Calculated properties

Task: estimate the r2SCAN+rVV10 shifted to the HSE06 gap result for Ag(NO₃)₂ (C2/c, No. 15).
Answer: refractive index at 589 nm (along b) 1.65, refractive index at 589 nm (at 6° from a) 1.38 and refractive index at 589 nm (nearly perpendicular to the ab plane) 1.31

Q: What does r2SCAN+rVV10 shifted to the HSE06 gap give for CuInGa₄Te₈ (P4̄2m, No. 111)?
A: The refractive index at 589 nm (across c) is 3.48 and the refractive index at 589 nm (along c) is 3.98.

Q: What does r2SCAN shifted to the HSE06 gap give for Li4CuOsO6 (C2)?
A: The refractive index at 589 nm (along b) is 0.49, the refractive index at 589 nm (along a) is 0.84 and the refractive index at 589 nm (perpendicular to the ab plane) is 1.83.

Q: What does r2SCAN+U shifted to the HSE06 gap give for Ga₂AlCrO₆ (R3, No. 146)?
A: The refractive index at 589 nm (across c) is 1.97 and the refractive index at 589 nm (along c) is 1.95.